GGA-PBE predicts that marcasite-type ruthenium diarsenide (Pnnm, no. 58) ([010] axis strained uniaxially by +1.5%) has a m_h* (harmonic average over directions) of 0.278 m_e, an E_strained − E_unstrained of 3.892 meV per atom and an axial stress under uniaxial loading (tensile positive) of 4.743 GPa.

GGA-PBE gives a two-dimensional structure of NbSSe (+0.5% in-plane biaxial strain) a D(E) averaged from about 0.2 eV below to about 0.2 eV above E_F of 0.945 states/eV per atom, an E_strained − E_unstrained of 0.586 meV per atom and a mean normal membrane stress (tension positive) of 0.639 N/m.

GGA-PBEsol gives MnFe₂Pd₄Co₅ (Pmm2, no. 25) a cell volume per atom of 12.2 Å^3/atom.

GGA-PBE predicts that HfSi (hafnium monosilicide) (P6₃/mmc, no. 194) (at a pressure of 3 GPa) has a volumetric change of -2.583 %.